First-principles data

1. D022 Al3Ta, under biaxial strain of +2% in the (001) plane: HSE (remark: without LO-TO splitting) highest zone-center phonon frequency 336 cm-1
2. Cu2LaLuO2Se2 [P4mm]: r²SCAN hole mass (harmonic mean over directions) 0.620 m_e
3. CaIrLa [I4mm], constrained to the CaLaNi lattice: r²SCAN Drude plasma energy (mean over directions) 2.838 eV, Drude plasma energy (in the basal plane) 3.266 eV, resistivity times mean free path, ρλ (mean over directions) 28.86 10⁻¹⁶ Ω m², resistivity times mean free path, ρλ (in the basal plane) 22.32 10⁻¹⁶ Ω m²
4. Cd3S2Se4Sn3 [P-3m1]: r²SCAN (remark: without LO-TO splitting) highest zone-center phonon frequency 236 cm-1
5. CaClI [C2/m]: HSE06+D3(BJ) formation energy -2.41 eV/atom
6. AlVO4 [Cmcm]: GGA-PBEsol (remark: doubtful) mean electron effective mass 2.27 m_e
7. HfLa2O7Zr [Cm]: DD-PBE0 calculated band gap 6.65 eV
8. AsN6PZn4 [Cm], under biaxial strain of +2% in the (010) plane: r²SCAN static dielectric constant 11.3
9. GaInSe2 [P2_1/m]: GGA-PBEsol (remark: doubtful: it relaxed to a cell whose proportions differ from the given one's by over 8%) highest zone-centre vibration of the computed cell 298.7 cm⁻¹
10. Pd4CuGaAs [P4/mmm]: r2SCAN+SOC (remark: doubtful) density of states within about 0.2 eV of the Fermi level 0.473 states/eV per atom
11. AlBP2 [R3m]: WC calculated band gap 0.51 eV
12. AgRu [Pmma]: r²SCAN density 11.11 g/cm³, mean distance to the nearest neighbour 2.547 Å, lattice constant a 4.373 Å, lattice constant b 2.693 Å, lattice constant c 5.307 Å, mean distance from the Ag site to its 12 nearest neighbours 2.846 Å
13. Hf2S3Se [P-3m1]: HSE06+D3(BJ) calculated smallest direct gap 1.421 eV
14. Ba3SeTe2 [Immm]: PET-MAD-S 1.6 (machine-learned potential) shear modulus (Hill average) 19.99 GPa, Young's modulus (Hill average) 49.78 GPa, Poisson's ratio (Hill average) 0.245, longitudinal speed of sound in a polycrystal 3.435 km/s, transverse speed of sound in a polycrystal 1.996 km/s, elastic Debye temperature 191.0 K
15. Fr2CuAgTiTe4 [C222]: mBEEF formation energy -0.83 eV/atom
16. MgGa2O4 [Cmcm]: r²SCAN lowest optical phonon at the zone centre (negative if imaginary) 55.57 cm⁻¹, mean electronic relative permittivity 3.801, long-wavelength refractive index (mean over directions) 1.950; vs expt.: MgGa2O4 (spinel, Fd-3m): refractive index 2 (single crystal, at 300 nm, ellipsometry)
17. PtV [Pm-3m], constrained to the VRu lattice: WC largest spin moment on one atom 1.123 μB
18. GaIn4Sb5 [Imm2], under biaxial strain of -1.2% in the (001) plane: r²SCAN lattice constant a 4.530 Å, lattice constant b 22.61 Å, lattice constant c 6.535 Å, density 5.645 g/cm³, mean distance to the nearest neighbour 2.756 Å, shortest distance from Sb to its first shell of neighbours 2.655 Å
19. Li2HgSnSeTe3 [Cm], +1.6% uniaxial strain along [010]: DD-r2SCANH calculated band gap 1.37 eV
20. In7Pb2 [P-31m]: PBEsol+SOC density of states within about 0.4 eV of the Fermi level 0.472 states/eV per atom
21. InIr7 [Fm-3m]: GGA-PBEsol density of states within about 0.2 eV of the Fermi level 0.749 states/eV per atom, shear modulus (Hill average) 185.8 GPa, Young's modulus (Hill average) 470.4 GPa, elastic constant C11 515.6 GPa, elastic constant C12 244.2 GPa, elastic constant C44 229.4 GPa
22. BaRaSe2 [R-3m]: HSE volume 38.1 Å³/atom
23. VTaAl6 [P4/mmm]: HSE (remark: doubtful: the average over energy may be far from the value at the Fermi level itself, and can even change the other way) density of states within about 0.2 eV of the Fermi level 0.086 states/eV per atom
24. Sc2InN3 [Immm], at 15 GPa: LDA volume 10.7 Å³/atom
25. GeO4Ti [I-4m2], under biaxial strain of -3% in the (001) plane: LDA calculated band gap 2.64 eV
26. AgAl3Cu2Sc2Zr [Amm2]: r²SCAN electron-phonon coupling constant λ 0.424, electrons' mean free path at 300 K 4.583 nm
27. Cu3Hf2Sc [P4/mmm], constrained to the ScHf2Rh3 lattice: GGA-PBEsol density of states within about 0.2 eV of the Fermi level 1.145 states/eV per atom, Drude plasma energy (mean over directions) 4.344 eV, Drude plasma energy (in the basal plane) 4.462 eV, Drude plasma energy (along c) 4.099 eV, resistivity times mean free path, ρλ (mean over directions) 9.246 10⁻¹⁶ Ω m², resistivity times mean free path, ρλ (in the basal plane) 8.274 10⁻¹⁶ Ω m²
28. ScTaO4 [I41md]: GGA-PBEsol (remark: without LO-TO splitting) highest zone-center phonon frequency 832 cm-1
29. Ag2I6KLa [R3]: r²SCAN density 4.814 g/cm³, mean distance to the nearest neighbour 3.133 Å, lattice constant a 7.974 Å, lattice constant c 21.70 Å, mean distance from the Ag site to its 6 nearest neighbours 3.096 Å
30. Hg3S5Se3Zn5 [P3m1]: GGA-PBEsol volume 22.5 Å³/atom
31. Al2NiPt3Y2 [P3m1]: r²SCAN formation energy -1.10 eV/atom
32. HfSnPtSe6 [R3]: r2SCAN+D3(BJ) calculated band gap 0.95 eV